{"compound": "rock-salt polymorph of MgO", "system": "(111) layer, +1% equibiaxial strain, R-3m monodomain, pc axes a ≤ b ≤ c, constant-strain conditions at 0 K", "method": "DFT (LDA)", "remark": "not checked against measurements; r2SCAN+rVV10 misses the rise in permittivity seen in real (Be,Mg)O films", "large-signal ε_r (E ⊥ film plane, ±1 MV/cm)": 9.82, "out-of-plane induced polarization at 1 MV/cm [μC cm⁻²]": 0.78, "electrostatic energy density stored at 1 MV/cm along the film normal [J/cm³]": 0.39}